Calculations on CNH2(ads) → NH2(ads) + C(ads) on Ru(10-15) with rev-vdW-DF2 (remark: this method missed its lab check) yield an activation barrier from the adsorbed reactant of 1.01 eV.

With r²SCAN+rVV10//rev-vdW-DF2, we obtain for the surface reaction Al(acac)Cl(ads) → AlCl(ads) + acac(ads) on the Al/Ni termination of NiAl(110) (acac: acetylacetonate) (remark: the same calculation in rev-vdW-DF2 missed its lab check) an activation barrier from the adsorbed reactant of 1.72 eV.

With r²SCAN+rVV10//rev-vdW-DF2, we obtain for WO2Br(a) → WO2(a) + Br(a) on the W(110) facet (remark: the same calculation in rev-vdW-DF2 missed its lab check; an earlier saddle may be higher) an activation barrier from the adsorbed reactant of 0.32 eV.

With rev-vdW-DF2, we obtain for the reaction Mo(CH2CHCH2)Cp(CO)2* → Mo(CH2CCH2)Cp(CO)2* + H* on Mo(321) (remark: this method missed its lab check; the barrier may be too low, as DFT didn't follow the whole path; the barrier may be far too high, as the path may not begin at the reactant's lowest pose) an activation barrier from the adsorbed reactant of 0.78 eV and an energy of the transition state relative to the gas-phase reactant of -4.90 eV.

Calculations on the reaction CCHCHCHCCHCHC* → CHCHCHC* + CCHCHC* on Rh(111) with r²SCAN+rVV10//rev-vdW-DF2 (remark: the same calculation in rev-vdW-DF2 missed its lab check; the slab's lower magnetic state isn't used) yield an activation barrier from the adsorbed reactant of 1.45 eV.

Calculations on the reaction C2H2* → 2 CH* on Si-terminated C54-TiSi2(111) with rev-vdW-DF2 (remark: this method missed its lab check) yield an activation barrier from the adsorbed reactant of 1.20 eV and an energy of the transition state relative to the gas-phase reactant of -1.27 eV.

Calculations on the loss of one Cl atom from adsorbed SiCl3F to the Ni/Si-terminated NiSi(111) surface, leaving SiCl2F* and Cl* with RPBE//rev-vdW-DF2 (remark: the reactant is unbound in this method, so this means little) yield an activation barrier from the adsorbed reactant of 0.75 eV.

With rev-vdW-DF2, we obtain for the reaction CHCHCHCHCHO* → CHCHCHCCHO* + H* on Ir(111) (remark: this method missed its lab check) an activation barrier from the adsorbed reactant of 0.53 eV.

With rev-vdW-DF2, we obtain for the cleavage of adsorbed NH2N into adsorbed NH2 and one N adatom on the (N,Ti)-terminated (100) face of TiN (remark: this method missed its lab check) an activation barrier from the adsorbed reactant of 1.00 eV.

Calculations on the reaction CCHCHC* → CHCHC* + C* on Mo/Si-terminated tetragonal MoSi2(110) with rev-vdW-DF2 (remark: this method missed its lab check; the surface itself rearranges; a much lower path may exist) yield an activation barrier from the adsorbed reactant of 2.00 eV.

Calculations on the reaction CH2C(C)O* → CH2CO* + C* on Pt(111) with optB88-vdW//rev-vdW-DF2 (remark: the same calculation in rev-vdW-DF2 missed its lab check) yield an activation barrier from the adsorbed reactant of 0.73 eV.

With r²SCAN+rVV10//rev-vdW-DF2, we obtain for the reaction SiCl3CH3* → CH3* + SiCl3* on Si-terminated TaSi2(10-12) (remark: the same calculation in rev-vdW-DF2 missed its lab check) an activation barrier from the adsorbed reactant of 1.74 eV and an energy of the transition state relative to the gas-phase reactant of 1.30 eV.

Calculations on the reaction AlH2(Me-amd)* → AlH(Me-amd)* + H* on Al/Rh-terminated RhAl(110) (Me-amd: N,N'-dimethylacetamidinate) with rev-vdW-DF2 (remark: this method missed its lab check) yield an activation barrier from the adsorbed reactant of 0.05 eV and an energy of the transition state relative to the gas-phase reactant of -3.35 eV.

With optB88-vdW//rev-vdW-DF2, we obtain for the reaction CH2OH* → CHOH* + H* on N-terminated ε-TaN(10-11) (remark: the same calculation in rev-vdW-DF2 missed its lab check) an activation barrier from the adsorbed reactant of 0.84 eV.

With optB88-vdW//rev-vdW-DF2, we obtain for SiCl2N(C(CH3)(NCH3))(CH3)* → Me-amd* + SiCl2* on the Ru/Si-terminated (110) surface of CsCl-type RuSi (Me-amd: N,N'-dimethylacetamidinate) (remark: the same calculation in rev-vdW-DF2 missed its lab check) an activation barrier from the adsorbed reactant of 0.45 eV.

Calculations on the reaction AlCpI* → AlI* + (Cp)* on Al-terminated θ-CuAl2(001) with optB88-vdW//rev-vdW-DF2 (remark: the same calculation in rev-vdW-DF2 missed its lab check) yield an activation barrier from the adsorbed reactant of 0.15 eV.

With optB88-vdW//rev-vdW-DF2, we obtain for the dissociation of adsorbed MoO2(NH)Cl2 into adsorbed MoO2(NH)Cl and Cl on Mo/N-terminated β-Mo2N(001) (remark: the same calculation in rev-vdW-DF2 missed its lab check) an activation barrier from the adsorbed reactant of 0.12 eV.

Calculations on the reaction CHCHC* → CHC* + CH* on Si-terminated TiSi(210) (axes b < c < a) with optB88-vdW//rev-vdW-DF2 (remark: the same calculation in rev-vdW-DF2 missed its lab check) yield an activation barrier from the adsorbed reactant of 1.38 eV.

With rev-vdW-DF2, we obtain for the reaction CpH* → (Cp)* + H* on Si-terminated ZrSi2(021) (axes c < a < b) (remark: this method missed its lab check) an activation barrier from the adsorbed reactant of 1.01 eV and an energy of the transition state relative to the gas-phase reactant of -0.48 eV.

Calculations on loss of one H atom from adsorbed CH2CH to the surface, forming CH2C* and H*, on Si-terminated Mo3Si(110) with optB88-vdW//rev-vdW-DF2 (remark: the same calculation in rev-vdW-DF2 missed its lab check) yield an activation barrier from the adsorbed reactant of 0.69 eV.